When Al on Si's site next to F on O's site in α-quartz SiO2 (P3221) (charge +1, spin 1/2, about C1 symmetry, nucleus: O with 1 Si at 1.65 Å and 1 Al at 1.72 Å, with the most spin) is calculated with r2SCAN on HSE06 geometries (remark: HSE06, which gave the structure, may spread the hole too far; the sign means little, as η is near 1), the e²qQ/h for ¹⁷O is 5.51 MHz. When interstitial Fe in monoclinic HfO2 (P21/c) (charge +1, spin 3/2, about Ci symmetry, nucleus: O with 1 Fe at 2.04 Å and 3 Hf at 2.12 to 2.16 Å, 2.04 Å from the atom with the most spin, mean of 2 alike) is calculated with r2SCAN on HSE06 geometries, the e²qQ/h for ¹⁷O is 1.63 MHz and the Voronoi spin population of the atom is 0.047 electrons. We ran r2SCAN on HSE06 geometries on zinc replacing aluminum in alpha-Al2O3 (#167) (charge 0, spin 1/2, about C1 symmetry, nucleus: O with 3 Al at 1.89 to 1.99 Å and 1 Zn at 2.08 Å, with the most spin) and found that its e²qQ/h for ¹⁷O is -4.65 MHz and its Voronoi spin population of the atom is 0.273 electrons.